amorphous InGaZnO_x (In/Ga/Zn molar ratio 1/3/6), O atom (of a hydroxyl; neighbours Zn at 1.97 Å (which has 4 O), Zn at 2.10 Å (3 O), Zn at 2.12 Å (4 O); H at 0.973 Å; 0.97 Å from the defect) at interstitial H (charge -1; as a hydroxyl; nearest metals Zn at 2.6 Å, Zn at 2.7 Å, Zn at 2.9 Å, Ga at 3.0 Å and In at 3.2 Å) by r2SCAN (remark: not checked against measurements; a learned potential made the glass; it may ionize in a larger cell; metals trap two of the electrons, and in HSE06 such forms are almost never as stable as charge +1; without the cell's charged background, about 0.2 eV higher per unit of positive charge; with the core hole its sign may differ) → initial-state O 1s binding-energy shift (relative to its element's mean in the defect-free film) 0.16 eV, initial-state O 1s binding-energy shift (relative to the same atom without the defect) 0.39 eV
amorphous gallium zinc oxide with an atomic Ga:Zn ratio of 1:2, O atom (bonded to 1 Ga and 3 Zn; 2.83 Å from the defect) at an O vacancy holding one H (charge -1; as H on metal; the missing O was bonded to 1 Ga and 2 Zn; nearest metals Zn at 1.4 Å, Ga at 1.6 Å, Zn at 2.3 Å, Zn at 3.2 Å and Zn at 3.3 Å) by r2SCAN (remark: not checked against measurements; a learned potential made the glass; metals trap two of the electrons, and in HSE06 such forms are almost never as stable as charge +1; without the cell's charged background, about 0.2 eV higher per unit of positive charge; with the core hole its sign may differ) → initial-state O 1s binding-energy shift (relative to its element's mean in the defect-free film) -0.14 eV, initial-state O 1s binding-energy shift (relative to the same atom without the defect) -0.14 eV
amorphous InGaZnO_x (In/Ga/Zn molar ratio 3/2/1), O atom (bonded to 2 Ga and 1 Zn; 3.29 Å from the defect) at an O vacancy holding one H (charge -1; as H on metal; the missing O was bonded to 2 In, 1 Ga and 1 Zn; nearest metals Ga at 1.9 Å, Zn at 2.1 Å, In at 2.2 Å, In at 2.4 Å and In at 3.6 Å) by r2SCAN (remark: not checked against measurements; a learned potential made the glass; it may ionize in a larger cell; metals trap two of the electrons, and in HSE06 such forms are almost never as stable as charge +1; without the cell's charged background, about 0.2 eV higher per unit of positive charge; with the core hole its sign may differ) → initial-state O 1s binding-energy shift (relative to its element's mean in the defect-free film) -0.10 eV, initial-state O 1s binding-energy shift (relative to the same atom without the defect) -0.07 eV
amorphous indium zinc oxide with an atomic In:Zn ratio of 2:1, O atom (neighbours In at 2.04 Å (which has 5 O), In at 2.10 Å (5 O), In at 2.10 Å (5 O); 3.03 Å from the defect) at an O vacancy (charge +2; the missing O was bonded to 4 In and 1 Zn; nearest metals Zn at 2.3 Å, In at 2.4 Å, In at 2.4 Å, In at 2.5 Å and In at 2.8 Å) by r2SCAN (remark: not checked against measurements; a learned potential made the glass; includes a lasting rearrangement of the glass; without the cell's charged background, about 0.2 eV higher per unit of positive charge; with the core hole its sign may differ) → initial-state O 1s binding-energy shift (relative to its element's mean in the defect-free film) -0.24 eV, initial-state O 1s binding-energy shift (relative to the same atom without the defect) -0.53 eV
amorphous Ga-Zn oxide (Ga:Zn = 2:1), O atom (bonded to 2 Ga and 1 Zn; 2.78 Å from the defect) at an O vacancy (charge 0; the missing O was bonded to 2 Ga and 1 Zn; nearest metals Ga at 1.5 Å, Ga at 1.6 Å, Zn at 3.3 Å, Ga at 3.3 Å and Ga at 3.5 Å) by r2SCAN (remark: not checked against measurements; a learned potential made the glass; with the core hole its sign may differ) → initial-state O 1s binding-energy shift (relative to its element's mean in the defect-free film) -0.10 eV, initial-state O 1s binding-energy shift (relative to the same atom without the defect) -0.07 eV
amorphous In-Ga oxide (In:Ga = 1:2), O atom (bonded to 1 In and 2 Ga; 2.97 Å from the defect) at an O vacancy holding two H (charge 0; as two H on metals; the missing O was bonded to 3 Ga; nearest metals Ga at 1.9 Å, Ga at 2.3 Å, Ga at 2.7 Å, Ga at 3.0 Å and Ga at 3.3 Å) by r2SCAN (remark: not checked against measurements; a learned potential made the glass; includes a lasting rearrangement of the glass; with the core hole its sign may differ) → initial-state O 1s binding-energy shift (relative to its element's mean in the defect-free film) -0.13 eV, initial-state O 1s binding-energy shift (relative to the same atom without the defect) -0.50 eV
amorphous InGaZnO_x (In/Ga/Zn molar ratio 1/4/1), O atom (bonded to 1 In and 2 Ga; to 2 In and 2 Ga without the defect; 2.48 Å from the defect) at interstitial H (charge -1; as a hydroxyl; nearest metals Ga at 2.4 Å, In at 2.4 Å, Ga at 2.5 Å, Zn at 2.6 Å and Ga at 2.7 Å) by r2SCAN (remark: not checked against measurements; a learned potential made the glass; metals trap two of the electrons, and in HSE06 such forms are almost never as stable as charge +1; without the cell's charged background, about 0.2 eV higher per unit of positive charge; with the core hole its sign may differ) → initial-state O 1s binding-energy shift (relative to its element's mean in the defect-free film) -0.23 eV, initial-state O 1s binding-energy shift (relative to the same atom without the defect) -0.30 eV
amorphous Ga-Zn oxide (Ga:Zn = 5:1), O atom (bonded to 2 Ga and 1 Zn; 3.36 Å from the defect) at interstitial H (charge -1; as a hydroxyl; nearest metals Ga at 2.4 Å, Ga at 2.5 Å, Ga at 2.6 Å, Ga at 2.6 Å and Ga at 2.9 Å) by r2SCAN (remark: not checked against measurements; a learned potential made the glass; metals trap two of the electrons; includes a lasting rearrangement of the glass; without the cell's charged background, about 0.2 eV higher per unit of positive charge; with the core hole its sign may differ) → initial-state O 1s binding-energy shift (relative to its element's mean in the defect-free film) 0.19 eV, initial-state O 1s binding-energy shift (relative to the same atom without the defect) 0.02 eV